Simulation summary

When the band of the antisymmetric N-C stretch of CH3 bonded to N (mixed with the rock of CH3 bonded to N; the lower in wavenumber of 2 such; one mode per cell) at the reacting site after the step O-H* + HfCp(NMe2)3 → O-Hf(C5H5)(NMe2)2* + HNMe2 on α-cristobalite SiO2(101) with 4.9 single silanols per nm² (1.6 nm² cell) is calculated with r2SCAN+rVV10 (remark: the product may have lower forms), the average length of the stretching bonds is 1.462 angstrom, the Cartesian interatomic force constant along the bond is 19.1 eV/Å² and the assigned motion's contribution to the vibrational band is 49 %.

When an O atom (bonded to 1 Ga and 3 Zn; 2.57 Å from the defect) at an O vacancy with one H 2.5 Å away (charge -1; as H on metal; the missing O was bonded to 1 Ga and 3 Zn; the metals nearest to the vacant site are Ga at 1.6 Å, Zn at 1.6 Å, Zn at 1.7 Å, Zn at 2.5 Å and Ga at 3.2 Å) in amorphous Ga-Zn oxide (Ga:Zn = 1:5) is calculated with DFT-r2SCAN (remark: such values missed their lab check; a learned potential made the glass; metals trap two of the electrons, and in HSE06 such forms are almost never as stable as charge +1), the oxygen-17 quadrupolar coupling C_Q is 4.51 MHz and the asymmetry parameter η of the electric field gradient tensor is 0.32.

When a C atom (bonded to 2 H and 2 C, and to W of the surface) of intact adsorbed tricarbonyl(1,3-cyclohexadiene)ruthenium on bare W(110) (coverage 0.88 per nm²) is calculated with r2SCAN ΔSCF on r2SCAN+rVV10 geometries (remark: its lab check passed, but had no case like this; partly dissociated, with a bond stretched by over 18%), the C 1s binding energy (referenced to the Fermi level, calibrated to one measured line) is 285.06 eV.

We ran PBEsol on r2SCAN geometries on a single interstitial Au atom in a-La₂O₃ (net charge +1, Fermi energy at midgap, cell average over ground-state sites) (remark: not checked against measurements; a learned potential made the glass; the glass settled further in some cells) and found that its solution energy with respect to elemental bulk Au is 0.84 eV and its solution energy relative to a free Au atom is -2.89 eV.

We ran DFT-HSE06 on As on N's site next to Cd on Ga's site in wurtzite GaN (P63mc) (in its lowest form at each charge) (remark: the pair may not be bound; not checked against measurements) and found that its P_min (q = -1, EF at VBM), lowest principal value of the elastic dipole tensor Pij (P > 0 for expansion) is 29.7 eV, its intermediate principal value of the elastic dipole tensor (positive = expansive) for charge state -1, Fermi level at the VBM is 31.9 eV and its elastic dipole tensor, max. principal value (q = -1, EF at VBM, > 0 for expansion) is 31.9 eV.

When O-adsorbed Rh(111) (θ = 5.4 O/nm², initially adsorbate-free surface) (surface unit cell of 0.75 nm²) is calculated with r2SCAN+rVV10 (remark: r2SCAN+rVV10's magnetism here may be an artefact), the broken backbonds per supercell is 0.

We ran HSE06 ΔSCF on r2SCAN+rVV10 geometries on a surface O atom (bonded to Al, and to W of the adsorbate; 0.5 Å below the adsorbate-free surface's top heavy atom) beside the adsorbed product of the step O-H* + WF6 → O-WF5* + HF on amorphous Al₂O₃ with 7.2 OH groups/nm² (surface coverage 0.90 nm⁻²) (remark: its lab check passed, but had no case like this; one small patch, and a learned potential made the glass; the surface is metastable, as it has a lower form; the product may have lower forms) and found that its O 1s binding energy (referenced to the vacuum level of the adsorbate-free surface, calibrated to one measured line) is 537.16 eV and its oxygen 1s core-electron binding energy shift (ΔCEBE) from the same level in the substrate is 1.17 eV.

When Si replacing Hf adjacent to C replacing O in ordered Hf₀.₅Zr₀.₅O₂ (Pc, monoclinic) (polar orthorhombic phase, Hf and Zr in alternate (001) planes, charge -1, spin 1/2, on the O site with 2 Hf and 2 Zr at a mean 2.19 Å, about C1 symmetry, nucleus: O with 2 Zr at 2.03 to 2.12 Å and 1 Hf at 2.04 Å, 2.48 Å from the atom with the most spin) is calculated with DFT-HSE06 (remark: this charge is never the stable one), the ¹⁷O principal hyperfine coupling constant (smallest in magnitude) is -32.3 MHz, the principal component of A(¹⁷O) with the second-largest magnitude is -32.5 MHz, the principal component of A(¹⁷O) with the largest absolute value is -61.6 MHz and the core spin-polarisation contribution to A_iso(¹⁷O) is 7.47 MHz.

We ran PBEsol on HSE06 geometries on a Si self-interstitial adjacent to substitutional Bi in diamond cubic elemental silicon (Fd3̄m, cubic) (charge 0, spin 1/2, about Cs symmetry, nucleus: Si with 3 Si at 2.29 to 2.34 Å and 1 Bi at 2.53 Å, part of the defect, 2.53 Å from the atom with the most spin) (remark: the isotropic part lacks core polarization) and found that its ²⁹Si isotropic hyperfine coupling constant is 3.68 MHz and its b(²⁹Si) (A∥ = a + 2b) is -1.03 MHz.

We ran optB88-vdW//rev-vdW-DF2 on atomic H adsorbed on Al/Ni-terminated NiAl(110) precovered with 1.2 iPr-dad per nm² (1.64 nm² cell, iPr-dad: 1,4-diisopropyl-1,4-diazabutadiene) (remark: the same calculation in rev-vdW-DF2 missed its lab check on clean surfaces) and found that its ΔE_form, H₂(g) reference is -0.24 eV.

When the formation of SiH₃* and Cl* from SiH₃Cl* on the Co/Si-terminated CoSi(100) slab with CO preadsorbed at a surface density of 3.4 nm⁻² (1.17 nm² surface supercell) is calculated with rev-vdW-DF2 (remark: this method missed its lab check on clean surfaces' barriers; the barrier may be too high, as the path starts above the reactants' lowest state), the reverse barrier height, Eb,rev, from products at infinite separation on the surface is 0.62 eV and the apparent activation energy relative to the gas-phase reactant is -1.19 eV.

We ran DD-r2SCAN on interstitial H in dicopper oxide (Cu₂O) (Pn3̄m, cubic) (net spin moment: 1 μB for charge 0, 0 μB for charge -1, metastable defect configuration for charge -1) (remark: such values missed their lab check) and found that its Franck–Condon relaxation energy in charge state 0 after a vertical transition from charge state -1 is 0.16 eV, its SHR in charge state 0, from the geometry of charge state -1 is 7.7, its ħω_eff, charge state q = 0, along the 0/-1 configuration coordinate is 17 meV, its Franck–Condon relaxation energy in charge state -1 after a vertical transition from charge state 0 is 0.14 eV, its SHR in charge state -1, from the geometry of charge state 0 is 7.6 and its ħω_eff, charge state q = -1, along the 0/-1 configuration coordinate is 15 meV.

When F adatom on Ru(0001) precovered with 3.9 CN per nm² (1.02 nm² surface supercell) is calculated with rev-vdW-DF2, the total net Bader charge summed over the adsorbate atoms is -0.58 e, the change in surface work function after adsorption is 0.30 eV and the wavenumber of the stiffest harmonic adsorbate mode is 495 cm⁻¹.

We ran DFT-r2SCAN on Al-substituted polar orthorhombic Hf₀.₇₅Zr₀.₂₅O₂ with Al on 6.25% of cation sites and 1.56% of the O sites vacant to compensate it (stress-free, single Hf₂₃Zr₇Al₂O₆₃ special quasirandom structure, collective polarization reversal through the nonpolar tetragonal intermediate) (remark: not checked against measurements; the tetragonal structure is distorted) and found that its energy barrier to polarisation reversal, ΔEb is 51.2 meV per formula unit, its relative energy of the reversed state (initial state = 0, dopants not redistributed) is 35.4 meV per formula unit and its switched charge density along c divided by two (Ps) is 41.4 μC/cm².

We ran DFT-HSE06 on Rh replacing Zr in baddeleyite (zirconium oxide) (charge +2, spin 3/2, about C1 symmetry, nucleus: O with 1 Rh at 1.91 Å and 2 Zr at 2.11 to 2.19 Å, 1.91 Å from the atom with the most spin, mean of 2 alike) (remark: a lower, rearranged state exists) and found that its ¹⁷O principal hyperfine coupling constant (smallest in magnitude) is 2.08 MHz, its principal component of A(¹⁷O) with the second-largest magnitude is 4.01 MHz, its principal component of A(¹⁷O) with the largest absolute value is -17.4 MHz and its core spin-polarisation contribution to A_iso(¹⁷O) is 4.58 MHz.

We ran r2SCAN+rVV10 on the short-circuited Mo(110)/Pca2_1-Hf₀.₅Zr₀.₅O₂(001)/Mo(110) heterostructure (8 cation planes thick, ordered alloy, bcc Mo strained to fit the film, single domain, polarization counted from cubic fluorite, with Ge in place of all the outermost cations at its top interface, polarized toward the top interface, planes counted from the interface that the polarization points away from) (remark: not checked against measurements; an interface reacted) and found that its LDOS at EF (cation plane 1) is 0.10 per eV per cation, its LDOS at EF (cation plane 2) is 0.0060 per eV per cation, its LDOS at EF (cation plane 3) is 0.00035 per eV per cation, its LDOS at EF (cation plane 4) is 3.9e-05 per eV per cation, its LDOS at EF (cation plane 5) is 0.00024 per eV per cation and its LDOS at EF (cation plane 6) is 0.0017 per eV per cation.

When interstitial N at the coincidence interface of tetragonal MoSi2(110) with O-terminated α-quartz SiO2(0001) (interfacial solute density of one atom per 1.59 nm², 9:7 surface cells in coincidence at 19°, SiO₂ side strained by 4.4% and 4%) is calculated with DFT-r2SCAN (remark: this method missed its lab check; an idealized interface, with no sites tried inside the SiO2; the partner has distorted; the conductor would break within itself first; the fracture surfaces are metastable; the bare oxygen-rich face may have a lower form), the effect of solute on work of separation, per solute atom, Rice-Wang (positive = cohesion-enhancing, negative = embrittling), MoSi₂-side fracture surface carrying the solute is -0.36 eV and the ΔW_sep/A, solute on the MoSi₂ fracture surface is -0.04 J/m^2.

We ran HSE06 on r2SCAN geometries on an O atom (bonded to 3 In and 1 Zn at 1.99 to 2.17 Å) in a-InGaZnO (In:Ga:Zn = 4:1:1) (no defects, quench #5) (remark: such values missed their lab check; a learned potential made the glass) and found that its oxygen-17 quadrupolar coupling C_Q is -1.44 MHz.

When hydrogen transfer to the surface (CH₃CH(CH₂)CH₃* → CH₃C(CH₂)CH₃* + H*) on Al-terminated Al₃Ta(110) with an initial Al adatom density of 17.2 nm⁻² (1.4 nm² surface supercell) is calculated with rev-vdW-DF2 (remark: this method missed its lab check on clean surfaces' barriers; it binds differently on the clean surface), the TS energy shift, covered minus clean surface, gas-referenced is 0.37 eV.

We ran rev-vdW-DF2 with spin-orbit coupling on a bilayer of WSiGeN4 (N-Ge-N-W-N-Si-N from the bottom) on WSi2N4 in AbBcBbA BaAcAaB stacking (stacking listed bottom to top, anions in uppercase, layers strained to a common in-plane lattice constant) (remark: not checked against measurements) and found that its E_VBM(Γ) − E_vac (top side) is -4.665 eV, its contribution of layer 1 from the bottom to the valence band maximum is 98 %, its contribution of layer 2 from the bottom to the valence band maximum is 2 %, its K-point conduction-band minimum (CBM) measured from the upper-surface vacuum level is -3.452 eV, its wavefunction weight on layer 1 from the bottom at the conduction band edge Ec is 0.00 % and its wavefunction weight on layer 2 from the bottom at the conduction band edge Ec is 100 %.

When an unsupported r-HfO₂(111) film (R3, 5 cation layers) (orientation indexed to a 5.1 × 5.1 × 5.1 Å cell, 4 H₂O taken up at each surface in every 44 Å² lateral cell, face naming from the as-cut polarization) is calculated with r2SCAN+rVV10 (remark: not checked against measurements; the film left that phase as it relaxed, and what it became depends on the search), the percent change in the distance between cation planes 4 and 5 with respect to the bulk (counting from the positively polarized surface) is 2.7 %.

When a freestanding (110) thin film (t = 2.27 nm) of moly disilicide (MoSi₂) (I4/mmm, tetragonal) (conduction along [11̄0] at 300 K, 10 atomic planes thick) is calculated with PBEsol on rescaled r2SCAN geometries (remark: not checked against measurements), the ballistic conductance per unit width at E − EF = -0.2 eV is 5.05 G₀/nm, the ballistic conductance per unit width at E − EF = -0.1 eV is 5.21 G₀/nm, the ballistic conductance per unit width at E − EF = +0.1 eV is 10.8 G₀/nm and the ballistic conductance per unit width at E − EF = +0.2 eV is 10.3 G₀/nm.

We ran DD-RSH-CAM on interstitial B in ordered In₀.₂₅Al₀.₇₅As (P4̄3m, cubic) (alloy with ordered site occupancies) (remark: a lower state may be missing; this method missed its lab check) and found that its ε(+/-) − Ev is 1.50 eV and its Ec − ε(+/-) is 0.76 eV.

When interstitial Co in Al2SbAs (P-4m2) (an ordered alloy) is calculated with DD-RSH-CAM (remark: a lower state may be missing; a charge may not be stable; a further charge may be stable; this method missed its lab check), the max. stable charge state q is 2 e.

We ran PBE0-D3(BJ)/SMD//B3LYP-D4 on the aqueous oxidation of the Si-Si bond of SiF3-SiH2PH2 (a cluster model of phosphorus-doped silicon) by H2O2 (3 further explicit waters, etchant at 1 mol/L, multistep oxidation) (remark: this method missed its lab check; the change with temperature is unreliable) and found that its log10(k_Eyring/s⁻¹) per bond at 80 °C with 1 mol/L etchant is 5.0.

We ran r2SCAN+rVV10 on the removal of one surface atom as TiF(g) on reconstructed clean C54-TiSi₂(001) after adsorption of 3.8 F per nm² (surface unit cell of 1.57 nm²) (remark: not checked against measurements; a rebuilt layer, which a real surface needn't reach; an upper bound) and found that its E_removal (easiest site found, any ligands from the surface) is 5.75 eV.

We ran HSE06 on r2SCAN geometries on an O atom (bonded to 1 In and 2 Ga at 1.84 to 2.15 Å) in amorphous In-Ga oxide (In:Ga = 1:5) (defect-free, quenched sample 3) (remark: such values missed their lab check; a learned potential made the glass) and found that its oxygen-17 quadrupolar coupling C_Q is 5.58 MHz.

When the reaction Zn-O + H2 → Zn-H + H-O of one molecule with one Zn-O bond in amorphous Zn2SiO4 (at one 3.36 Å bond picked for a low transition state, with the attacked Zn bonded to 3 O, and the leaving O to 1 Si and 2 Zn at angles of 65°, 113° and 139° to the bond) is calculated with transition-state theory on r2SCAN+rVV10 (remark: not checked against measurements; a learned potential made the glass; other bonds change too; may be several orders of magnitude too high; the search is unsure in glasses with a metal; reducing the cations instead may be far more favourable; the attacked bond doesn't fully break; a higher saddle may lie on the way; counted from a lower form of the glass; no tunnelling or back reaction), the log10 of the reaction rate per bond in s⁻¹ at 25 °C, in equilibrium with the gas at 1 bar is 5.9.

When interstitial Ir in 4H-SiC (P63mc) (4H polytype, charge 0, spin 1/2, about C1 symmetry, nucleus: Ir with 3 C at 1.93 to 2.15 Å and 5 Si at 2.14 to 2.60 Å, part of the defect, 1.93 Å from the atom with the most spin) is calculated with DFT-HSE06 (remark: transition-metal guests' couplings missed their lab check; much of the isotropic part may be the PAW potential's error; the PAW potential made test molecules' isotropic parts too large; the orbital term is left out, and may be large; the isotropic part lacks core polarization; in a test radical the isotropic part was over 25% off the all-electron value), the ¹⁹³Ir isotropic hyperfine parameter a is -41.5 MHz.

We ran DD-RSH-CAM on Be replacing Ga in corundum-type gallia and found that its d_min(Be–O), q = 0 is 1.59 angstrom, its magnitude of the Be displacement from its lattice site for defect charge 0 is 0.78 angstrom, its d_min(Be–O), q = -1 is 1.63 angstrom and its magnitude of the Be displacement from its lattice site for defect charge -1 is 0.71 angstrom.

We ran RPBE-D3(0) on r2SCAN+rVV10 geometries on one H₂S molecule on free-standing monolayer 1H-MoS₂, one-ring hole (three Mo plus three S columns) (chemisorbed in dissociated form) (remark: one such state, which may not be the lowest) and found that its largest counter-aligned local moment, magnitude within its PAW sphere is 1.31 μ_B and its m_max in the PAW sphere is 1.32 μ_B.

When orthorhombic antipolar HfO₂ (space group No. 61, Pbca) containing scandium on 3.12% and vanadium on 3.12% of its cation sites (zero external stress, random alloy modelled by one Hf₃₀ScVO₆₄ SQS) is calculated with DFT (LDA) (remark: not checked against measurements), the relative energy (polar Pca2_1 phase = 0) is -17.0 meV per formula unit.